Simulation summary

* Na2H6PtO6 in P-3: HSE06+D3 theoretical band gap 4.55 eV
* monoclinic InAlGaSe$_3$ in Cm, monoclinic: PBEsol0 theoretical band gap 2.39 eV